At the r2SCAN+rVV10 level, HfTe in P4/nmm, No. 129 shows a net magnetization of 0.00 μB/atom.

At the G0W0@r2SCAN level, Cs2BaO2 in R-3m shows a calculated QP gap at the G0W0 level of 2.63 eV.

According to r2SCAN, SrMgSbI in P3m1 has a bulk modulus B of 31 GPa.

According to r2SCAN+rVV10, KBaAgGeTe4 in I222, No. 23 has a net magnetization of 0.00 μB/atom.

Measurements on CsAu (CsCl type, Pm-3m) find an optical gap of 2.6 eV (298 K). At the HSE06 level, CsAu in Fm-3m shows a calculated E_gap of 2.37 eV.

At the r2SCAN level, K4Sc14Se21 in C2/m, No. 12 shows a net magnetization of 0.00 μB/atom.

According to r2SCAN, Zr4O5N2 in Amm2, No. 38 has a net magnetization of 0.00 μB/atom.

At the r2SCAN level, Nd2Rh2Al in Immm (remark: 4f levels left out) shows a calculated E_gap of 0.00 eV.

At the r2SCAN+U+rVV10 level, the (40-1) surface plane of Na2Co5O10 in C2/m, No. 12 shows an E_surf of 1.08 J/m².

At the r2SCAN level, Ru3GaGe2 in P212121 shows a formation enthalpy of -0.28 eV/atom.

According to r2SCAN, ordered CuIn0.5Al0.5Se0.5S1.5 in P1, No. 1 has a donor level depth EC − ED (hydrogenic model) of 26.8 meV, a donor Bohr radius of 27.5 Å and an ε_static (point-charge screening) of 9.7.

According to r2SCAN, grossular garnet Ca3Al2Si3O12 has an energy gain upon hole self-trapping of 0.77 eV and a hole polaron level above the VBM of 2.03 eV.

According to r2SCAN, Sc3TeS in P21/m, No. 11 has a minimum swap energy ΔE_swap over pairs of unlike atoms of 2.74 eV.

According to HSE06+D3, Hg2(SO4)F2 in C2/c, No. 15 has a calculated E_gap of 2.70 eV.

At the HSE06 level, BeCO3 in P4122 shows a calculated minimum direct band gap of 8.24 eV.

At the r2SCAN+rVV10 level, YbHgSn2P2 in P-3m1, No. 164 shows a shear modulus μ of 21 GPa and a Young modulus of 53 GPa.

At the r2SCAN level, Sr2CoMnSi2O10 in P-1, No. 2 (element: O) shows a surface V_O formation energy of 0.33 eV.

When Be3N2 (Ia-3) is measured, the density is 2.71 g/cm³ (α, cubic, theoretical). At the r2SCAN level, alpha-triberyllium dinitride shows a mass density of 2.74 g cm⁻³ and a cohesive energy of 5.41 eV/atom.

According to r2SCAN+rVV10, Cd3SnSF6 in R3m, No. 160 has a net magnetization of 0.00 μB/atom.

At the r2SCAN level, Ni2GeSb in Pmma, No. 51 shows a shear modulus μ of 55 GPa and a Young modulus of 147 GPa.

At the r2SCAN+U, at the excited state's structure level, takedaite (tricalcium borate) shows a depth of the Ce³⁺ 5d level below the conduction band minimum of 1.36 eV.

At the r2SCAN+rVV10 level, La2O in P4/mmm, No. 123 shows a net magnetization of 0.00 μB/atom.

At the r2SCAN level, Pb2Ti3O8 in C2/m, No. 12 shows a volume of 13.9 Å³ per atom.

At the r2SCAN+rVV10 level, the (001) surface of ZnSn2Se5 in P-1 shows a valence band maximum below the vacuum level of 6.08 eV.